First-principles data

r²SCAN+rVV10 gives a freestanding (001)-oriented tetragonal HfO2 (P42/nmc) thin film with a thickness of 8 cation layers (bare slab, Miller indices for a 3.6 × 3.6 × 5.2 Å cell) (remark: not checked against measurements) an average nearest-neighbour bond length in cation plane 1 counted inwards from the surface (mean of upper and lower faces) of 2.040 Å, an average nearest-neighbour bond length in cation plane 2 counted inwards from the surface (mean of upper and lower faces) of 2.104 Å, an average nearest-neighbour bond length in cation plane 3 counted inwards from the surface (mean of upper and lower faces) of 2.128 Å and an average nearest-neighbour bond length in cation plane 4 counted inwards from the surface (mean of upper and lower faces) of 2.135 Å.
r²SCAN+rVV10 predicts that a slab model of the orthorhombic Pca21 Hf0.5Zr0.5O2 (101) surface (free-standing, 6 cation layers) (c as the polar axis, Hf and Zr alternating plane by plane, 37 Å² slab cell with 1 × (F replacing O on its negative face plus F⁻ added on its positive face)) (remark: not checked against measurements) has an average bond distance in metal layer 1 counting from the positively polarised surface of 2.054 Å, an average bond distance in metal layer 2 counting from the positively polarised surface of 2.146 Å, an average bond distance in metal layer 3 counting from the positively polarised surface of 2.139 Å, an average bond distance in metal layer 4 counting from the positively polarised surface of 2.141 Å, an average bond distance in metal layer 5 counting from the positively polarised surface of 2.138 Å and an average bond distance in metal layer 6 counting from the positively polarised surface of 2.054 Å.
r²SCAN+rVV10 gives a freestanding (100)-oriented tetragonal ZrO2 (P42/nmc) thin film with a thickness of 8 cation layers (Miller indices based on a 3.6 × 3.6 × 5.2 Å unit cell, each surface carrying 1 extra O in peroxide form per 37 Å² cell) (remark: not checked against measurements; it may have no barrier to the lower form; only metastable) an average nearest-neighbour bond length in cation plane 1 counted inwards from the surface (mean of upper and lower faces) of 2.106 Å, an average nearest-neighbour bond length in cation plane 2 counted inwards from the surface (mean of upper and lower faces) of 2.177 Å, an average nearest-neighbour bond length in cation plane 3 counted inwards from the surface (mean of upper and lower faces) of 2.171 Å and an average nearest-neighbour bond length in cation plane 4 counted inwards from the surface (mean of upper and lower faces) of 2.164 Å.